Calculated properties

- Mo(110), with half a layer of O in threefold hollows (2×1), surface Mo atom (bonded to 2 O and 10 Mo, and to Zn of the adsorbate; 1.1 Å below the adsorbate-free surface's top heavy atom) beside intact adsorbed ZnEt2, coverage 0.89 per nm²: r2SCAN+rVV10 (remark: at best metastable, as a reacted form is lower) Mo-O bond length (min) 2.04 Å, longest Mo–O bond 2.05 Å, min. Mo-Mo bond distance 2.61 Å, longest Mo–Mo bond 3.24 Å, surface–adsorbate Mo–Zn bond length 2.91 Å